Computed values

r²SCAN run on Li2O2 [P42/mnm] finished: enthalpy of formation = -1.48 eV/atom; vs measured: Li2O2 (P63/mmc): formation enthalpy -151.7 kcal/mol, or -1.645 eV/atom (298 K)
r²SCAN run on KTlI2 [R-3m] finished: magnetic moment per atom = 0.00 Bohr magnetons per atom
r²SCAN run on KSi2BO6 [P1] finished: enthalpy of formation = -2.79 eV/atom
GGA-PBE run on Y2GeIBr [P3m1] finished: magnetic moment per atom = 0.00 Bohr magnetons per atom
the learned potential PET-MAD (on structures that the potential relaxed and DFT didn't) run on Li2BeF4 [Fd-3m], ion: Li, by: vacancy finished: MLIP energy barrier for lithium migration via the vacancy mechanism = 0.19 eV, ML-potential V_Li diffusion barrier E_mig for transport in all three directions = 0.19 eV
r²SCAN+U run on Co2KCsO4 [P4mm] finished: max. atomic moment = 2.70 μB, magnetization = 0.00 T
r²SCAN+U run on IrNiO3 [P-1] finished: calculated E_g (direct) = 0.38 eV
r²SCAN+D4 run on PH2Cl [P212121] finished: magnetic moment per atom = 0.00 Bohr magnetons per atom